Calculated properties

In in place of one Ni atom 4.0 Å below the Ni/Si-terminated NiSi(111) surface (axes b < a < c) was studied in rev-vdW-DF2 (remark: this method missed its lab check on pure metals; metastable, as a structure with a displaced host atom lies over 1 eV lower), where its In-for-Ni substitutional energy with μ(In) = E(InH3, gas) − (3/2)E(H2, gas) and μ(Ni) = E(FM bulk Ni) per atom equals 1.44 eV. Within rev-vdW-DF2, a single Al-for-Si substitution 0.6 Å under the mixed Co–Si termination of CoSi(100) (remark: this method missed its lab check on pure metals) is found to have an energy of segregation from the corresponding site 4.4 Å deep to this site (negative if favorable) of 0.03 eV. Within rev-vdW-DF2, the reaction SiHCl3* → SiHCl2* + Cl* on Ru(0001) (remark: it probably has a faster way to split; the saddle is mainly another motion than the bond's breaking; further bonds break past the saddle) is found to have a Cl-Si bond length in the transition state (breaking bond) of 2.10 Å, a ν‡ (magnitude of the imaginary frequency, fixed slab) of 165 1/cm, a Q_ads^TS (Bader, net) of -0.13 e and a zero-point vibrational energy correction to the forward reaction barrier of -0.01 eV. Within B3LYP-D4/C-PCM, the second transition state in the aqueous cleavage of the Si-C bond of Si(OH)3-CH2SiH3 (a cluster model of SiC or SiCO) by F⁻ (no further explicit waters, etchant at 1 mol/L, associative path; at this point: Si-C breaks and H transfer) is found to have an interatomic distance r(Si-C) for the bond to the departing group of 2.867 Å and an imaginary frequency (absolute value) of 267 1/cm. Within DFT-PBEsol, the band of the antisymmetric deformation of CH3 bonded to C (mixed with the scissor of CH2 bonded to C and N; 5 modes per cell) at the reacting site after the step Ge-H* + Hf(NEtMe)4 → Ge-Hf(NEtMe)3* + HNEtMe on (2×1)-reconstructed Ge(100) surface with each dimer atom capped by a single H (cell area 1.3 nm²) (remark: not checked against measurements; the product may have lower forms; rough, from few k-points) is found to have an integrated IR absorption intensity per cell, summed over both in-plane polarisations of 27 km/mol. A magnesium interstitial defect in cubic Sc2O3 [Ia-3] was studied in r2SCAN with HSE06 band edges (remark: a lower state may be missing; the carriers may be the host's own; the host's gap may be too narrow; the carriers probably lie mostly on the host's atoms), where its (2+/+) defect level above the top of the valence band equals 4.64 eV, its (2+/+) defect level below the bottom of the conduction band equals 1.06 eV, its (+/0) defect level above the top of the valence band equals 4.96 eV and its (+/0) defect level below the bottom of the conduction band equals 0.73 eV. the potassium–selenium neutral-atom pair in isolation (lowest state found, referenced to the free atoms) was studied in scalar-relativistic LDA (remark: not checked against measurements), where its interatomic potential at 0.2 Å equals 11779.0 eV, its interatomic potential at 0.25 Å equals 7187.4 eV, its interatomic potential at 0.3 Å equals 4665.4 eV, its interatomic potential at 0.35 Å equals 3204.8 eV, its interatomic potential at 0.4 Å equals 2305.2 eV and its interatomic potential at 0.45 Å equals 1677.7 eV. the reaction of adsorbed cyclo[C(CHCH)CHCHCHCH] with adsorbed O to adsorbed cyclo[C(CHC)CHCHCHCH] and OH on Mo(110) was studied in harmonic transition-state theory on RPBE//rev-vdW-DF2, where its log10 of the forward rate constant in s⁻¹ at 200 °C, per site at unit coverages equals -0.2, its log10 of the forward rate constant in s⁻¹ at 300 °C, per site at unit coverages equals 2.1, its log10 of the forward rate constant in s⁻¹ at 400 °C, per site at unit coverages equals 3.8 and its log10 of the backward rate constant in site⁻¹ s⁻¹ at 300 °C and unit coverages equals 9.8. The reaction SiH3CH3(g) → SiH2CH3* + H* (dissociative adsorption; SiH2CH3 goes to the Si rest atom and H to the Si adatom) at an adatom and the nearest rest atom (bare Si and bare Si) on clean Si(111)-2×2 adatom surface (1.54 nm² surface cell) was studied in transition-state theory on rev-vdW-DF2//r2SCAN+rVV10 (remark: r2SCAN+rVV10 missed its lab check on barriers), where its log₁₀ of the first-order rate constant for reaction from the adsorbed state, in s⁻¹, at 800 °C equals 8.3. Within DFT-r2SCAN, the (311) surface of Cu [Fm-3m] (16.2 Å slab, relaxed in the 1×1 cell, cut between atomic planes 1.08 Å apart, for the Cu atom 0.93 Å below the outermost atom) is found to have an atomic displacement along the outward surface normal from the bulk-truncated position of 0.03 Å, a lateral displacement relative to the bulk-terminated position of 0.00 Å, a net Bader charge of 0.00 e and a nearest-neighbour Cu-Cu distance of 2.468 Å. the surface reaction CH3NC(CH3)NCH2_ads → CH3NC(CH3)NCH_ads + H_ads on single-crystal Co(0001) was studied in harmonic transition-state theory on optB88-vdW//rev-vdW-DF2 (remark: the same calculation in rev-vdW-DF2 missed its lab check on barriers), where its decadic logarithm of the forward rate coefficient in s⁻¹ at 200 °C equals 9.9, its decadic logarithm of the forward rate coefficient in s⁻¹ at 300 °C equals 10.5, its decadic logarithm of the forward rate coefficient in s⁻¹ at 400 °C equals 10.9, its log10 of the backward rate constant in site⁻¹ s⁻¹ at 300 °C and unit coverages equals 8.4 and its log10 of the fraction of gas-phase collisions with the surface that lead to reaction at 300 °C equals 0.0. An O atom (bonded to 1 In and 2 Ga; 2.97 Å from the defect) at an O vacancy (charge 0; the missing O was bonded to 1 In and 2 Ga; nearest metals Ga at 1.4 Å, In at 1.7 Å, Ga at 2.9 Å, Zn at 3.3 Å and Ga at 3.4 Å) in non-crystalline In–Ga–Zn oxide with [In]:[Ga]:[Zn] = 1:2:1 was studied in DFT-r2SCAN (remark: not checked against measurements; a learned potential made the glass; with the core hole its sign may differ), where its O 1s XPS binding energy shift (initial-state approximation) referenced to the mean of all O sites in the defect-free film equals -0.10 eV and its initial-state chemical shift of the O 1s XPS binding energy from the same atom's defect-free value equals -0.04 eV. Within r2SCAN+rVV10, the reaction OH* + aniline → NHPh* + H2O (surface group's replacement) on low-cristobalite SiO2(101) with 4.9 single silanol groups per square nanometre (1.63 nm² surface cell) is found to have a ZPE correction to the activation barrier, relative to the adsorbed state of -0.01 eV, a zero-point correction to ETS, with the separated reactants as the zero of energy of 0.05 eV, a zero-point correction to E_ads before reaction of 0.06 eV and a zero-point vibrational energy (ZPVE) correction to the reaction energy between separated reactants and separated products of -0.06 eV. Within DFT-HSE06, O-deficient site (V_O) with added N close to the a-Al2O3/a-InGaZn4O7 interface (0.4 Å into the a-Al2O3 from interface 2) (remark: one site in one model) is found to have a net spin magnetic moment in charge state -1 of 0.00 μ_B, a nearest-neighbor distance of the N atom, to Al, charge state -1 of 1.832 Å and an intrinsic atomic orbital (IAO) partial charge of N in charge state -1 of -1.18 e. O interstitial near the Si4O5N2–Si(001) interface (0.5 Å into the Si from interface 2, bonded to 2 Si at charge 0, Fermi level at the VBM of Si, against O2 molecules) was studied in DFT-r2SCAN (remark: one site in one model; not checked against measurements), where its ΔEf, charge state 0 equals -4.45 eV. gaseous Al(NEtMe)2 (name: bis(ethylmethylamido)aluminium) was studied in binary-encounter-Bethe (BEB) theory on Hartree-Fock orbitals with an ωB97M-V threshold (remark: not checked against measurements), where its total electron impact ionisation cross-section at 50 eV equals 22.4 Å², its total electron impact ionisation cross-section at 70 eV equals 23.7 Å², its total electron impact ionisation cross-section at 100 eV equals 22.9 Å², its total electron impact ionisation cross-section at 200 eV equals 18.1 Å², its total electron impact ionisation cross-section at 500 eV equals 10.5 Å² and its total electron impact ionisation cross-section at 1000 eV equals 6.36 Å².